## WMoS2O2, sheet
PBEsol+U results
mixing energy relative to isostructural WMoO₄ and WMoS₄ sheets: 48.49 meV per atom